DD-r2SCAN predicts that a vacancy of Ge next to interstitial O in diamond-cubic Ge in Fd-3m (net spin 1 μB at charge -1 and 0 μB at charge -2) (remark: from an extrapolated curve; such barriers missed their lab check, and real ones can be far lower) has a classical barrier to hole trapping by the defect in charge state -2, from configuration-coordinate curves of 0.38 eV.

r2SCAN on HSE06 geometries predicts that an Al_{Si}-Y_{Hf} pair in HfSiO4 (hafnium silicate) in #141 (charge -1, spin 1/2, about Cs symmetry, nucleus: Hf with 8 O at 2.11 to 2.27 Å, 4.27 Å from the atom with the most spin) (remark: the isotropic part lacks core polarization) has a ¹⁷⁷Hf Fermi contact hyperfine interaction of -1.62 MHz and a ¹⁷⁷Hf anisotropic hyperfine parameter b (A∥ = a + 2b) of 0.17 MHz.